Simulation summary

Calculations on orthorhombic MgNa2Cl4 (Pbam, no. 55) with r2SCAN yield a magnetization M of 0.00 μB/atom.
With r2SCAN, we obtain for interstitial H in CaPd6Tl (Pmma) an interstitial hydrogen binding energy of 0.61 eV, a ΔV on adding one H atom of 2.3 Å³ and a change in the cell's net magnetic moment due to a single hydrogen interstitial of 0.00 μB.